Computed values

Crystal; System; Functional; Remark; Ag 3d core-level binding energy shift relative to substitutional Ag on the Cd site in charge state -1 [eV]; Initial-state Ag 3d binding-energy shift with respect to the Ag_Cd defect with charge -1 [eV]; Final-state contribution to the Ag 3d core-level shift relative to Ag on the Cd site in charge state -1 [eV]
sphalerite-type cadmium(II) telluride; H-Ag pair (H(i)–Ag(Cd)), charge 0, atom: Ag with 1 H at 2.06 Å and 3 Te at 2.72 Å, part of the defect; r2SCAN ΔSCF; such values missed their lab check, which had only other elements; 0.79; 0.84; -0.05